[r2SCAN] HfZrON2 (I4mm): ν of the strongest IR band = 433 cm⁻¹, integrated IR intensity (strongest peak) = 6822 km/mol, ΣI_IR = 9172 km/mol, ωLO,max = 943 cm⁻¹
[r²SCAN+U and HSE06] tetragonal SrNi₂V₂O₈ (I4₁cd): ν of the strongest IR band = 771 cm⁻¹, integrated IR intensity (strongest peak) = 3847 km/mol, ΣI_IR = 9749 km/mol, ωLO,max = 925 cm⁻¹
[r²SCAN+rVV10 and r²SCAN] trigonal InGaTeSe (P3m1): ν of the strongest IR band = 174 cm⁻¹, integrated IR intensity (strongest peak) = 396 km/mol, ΣI_IR = 549 km/mol, ωLO,max = 252 cm⁻¹
[r²SCAN+rVV10 and r²SCAN] tetragonal In₂AsP (P-4m2): ν of the strongest IR band = 302 cm⁻¹, integrated IR intensity (strongest peak) = 566 km/mol, ΣI_IR = 1276 km/mol, ωLO,max = 324 cm⁻¹
[r²SCAN and HSE06] SrGeIrO6 (P-31c): ν of the strongest IR band = 502 cm⁻¹, integrated IR intensity (strongest peak) = 3756 km/mol, ΣI_IR = 7539 km/mol, ωLO,max = 716 cm⁻¹
[r²SCAN+rVV10 and r²SCAN] AgPSe3F6 (C2/m): ν of the strongest IR band = 806 cm⁻¹, integrated IR intensity (strongest peak) = 1053 km/mol, ΣI_IR = 3488 km/mol, ωLO,max = 868 cm⁻¹
[r²SCAN+rVV10 and r²SCAN] orthorhombic Sr₂ZnAs₂ (Ibam): ν of the strongest IR band = 160 cm⁻¹, integrated IR intensity (strongest peak) = 345 km/mol, ΣI_IR = 1383 km/mol, ωLO,max = 219 cm⁻¹
[r²SCAN and HSE06] triclinic Ag₃Hf₂F₁₄ (P-1): ν of the strongest IR band = 446 cm⁻¹, integrated IR intensity (strongest peak) = 1187 km/mol, ΣI_IR = 6859 km/mol, ωLO,max = 639 cm⁻¹
[r²SCAN+U and HSE06] trirutile-type NiSb₂O₆: ν of the strongest IR band = 658 cm⁻¹, integrated IR intensity (strongest peak) = 1951 km/mol, ΣI_IR = 6295 km/mol, ωLO,max = 792 cm⁻¹
[r²SCAN+U+rVV10 and HSE06] triclinic Cs₄FeO₃ (P-1): ν of the strongest IR band = 519 cm⁻¹, integrated IR intensity (strongest peak) = 617 km/mol, ΣI_IR = 2957 km/mol, ωLO,max = 596 cm⁻¹
[r²SCAN+rVV10 and r²SCAN] rhombohedral Ga₄AlSb₅ (R3m): ν of the strongest IR band = 224 cm⁻¹, integrated IR intensity (strongest peak) = 462 km/mol, ΣI_IR = 1204 km/mol, ωLO,max = 332 cm⁻¹
[r²SCAN+U and HSE06] monoclinic Ca₂MnTiO₆ (P2₁/c): ν of the strongest IR band = 247 cm⁻¹, integrated IR intensity (strongest peak) = 3734 km/mol, ΣI_IR = 18218 km/mol, ωLO,max = 801 cm⁻¹
[r2SCAN] A-type Y2O3 (P-3m1): ν of the strongest IR band = 223 cm⁻¹, integrated IR intensity (strongest peak) = 1594 km/mol, ΣI_IR = 4292 km/mol, ωLO,max = 649 cm⁻¹
[r2SCAN] monoclinic Ba₄Cu₂O₇ (P2₁/c): ν of the strongest IR band = 486 cm⁻¹, integrated IR intensity (strongest peak) = 1932 km/mol, ΣI_IR = 7349 km/mol, ωLO,max = 611 cm⁻¹
[r²SCAN+U and HSE06] alpha-Co₂P₂O₇: ν of the strongest IR band = 1044 cm⁻¹, integrated IR intensity (strongest peak) = 1571 km/mol, ΣI_IR = 8351 km/mol, ωLO,max = 1242 cm⁻¹
[r²SCAN+rVV10 and r²SCAN] orthorhombic Ba₂MgAsP (Cmc2₁): ν of the strongest IR band = 282 cm⁻¹, integrated IR intensity (strongest peak) = 477 km/mol, ΣI_IR = 2058 km/mol, ωLO,max = 319 cm⁻¹
[r²SCAN+U and HSE06] rhombohedral CaFe₃(CO₃)₄ (R3): ν of the strongest IR band = 1395 cm⁻¹, integrated IR intensity (strongest peak) = 9473 km/mol, ΣI_IR = 16721 km/mol, ωLO,max = 1597 cm⁻¹
[r2SCAN] orthorhombic BiMg₂O₂(PO₄) (Cmcm): ν of the strongest IR band = 322 cm⁻¹, integrated IR intensity (strongest peak) = 1020 km/mol, ΣI_IR = 6626 km/mol, ωLO,max = 1158 cm⁻¹
[r²SCAN+U+rVV10 and HSE06] hexagonal CsNiCl₃ (P6₃/mmc): ν of the strongest IR band = 197 cm⁻¹, integrated IR intensity (strongest peak) = 219 km/mol, ΣI_IR = 510 km/mol, ωLO,max = 281 cm⁻¹
[r²SCAN+rVV10 and r²SCAN] hexagonal LiBaAs (P-6m2): ν of the strongest IR band = 360 cm⁻¹, integrated IR intensity (strongest peak) = 377 km/mol, ΣI_IR = 850 km/mol, ωLO,max = 383 cm⁻¹
[r2SCAN] orthorhombic LaV₃O₉ (C222₁): ν of the strongest IR band = 831 cm⁻¹, integrated IR intensity (strongest peak) = 2607 km/mol, ΣI_IR = 14444 km/mol, ωLO,max = 1039 cm⁻¹
[r²SCAN+rVV10 and r²SCAN] orthorhombic Ag₂SiTe₂Se (Cmc2₁): ν of the strongest IR band = 277 cm⁻¹, integrated IR intensity (strongest peak) = 480 km/mol, ΣI_IR = 1336 km/mol, ωLO,max = 392 cm⁻¹
[r2SCAN] rhombohedral MgSc₂SnO₆ (R3): ν of the strongest IR band = 443 cm⁻¹, integrated IR intensity (strongest peak) = 2255 km/mol, ΣI_IR = 9088 km/mol, ωLO,max = 718 cm⁻¹
[r2SCAN] SrCu2O2 (I41/amd): ν of the strongest IR band = 590 cm⁻¹, integrated IR intensity (strongest peak) = 582 km/mol, ΣI_IR = 1788 km/mol, ωLO,max = 653 cm⁻¹